HSE06 ΔSCF on r2SCAN+rVV10 geometries run on (101) face of alpha-cristobalite SiO2 carrying 4.9 hydroxyls per square nanometre as single silanols, Hf atom (in C2H7HfO2S; bonded to 2 O and S, and to 2 O of the surface) of the adsorbed product of the step O-Hf(OMe)3* + H2S → O-Hf(OMe)2(SH)* + MeOH (earlier: Hf(OMe)4 monomer binds at O-H and loses OMe as MeOH), adsorbed at a surface density of 0.61 × 10¹⁴ per cm² (remark: its lab check passed, but had no case like this; its calibration, in a metal, may not carry over; the product may have lower forms; less sure for a transition metal in a compound) finished: Hf 4f7/2 BE (vs. E_vac of the adsorbate-free surface, one-point calibration to experiment) = 22.22 eV
PBEsol ΔSCF on r2SCAN+rVV10 geometries run on fluorinated m-HfO2(-111) at a coverage of 18.3 F atoms nm⁻², surface Hf atom (bonded to 3 O and 4 F, and to O of the adsorbate; 2.2 Å below the adsorbate-free surface's top heavy atom) beside intact adsorbed RuO4, adsorbed at a surface density of 0.76 × 10¹⁴ per cm² (remark: its lab check passed, but had no case like this; the surface is metastable, as it has a lower form; its calibration, in a metal, may not carry over; a bond of the surface opens; less sure for a transition metal in a compound) finished: Hf 4f7/2 BE (vs. E_vac of the adsorbate-free surface, one-point calibration to experiment) = 24.28 eV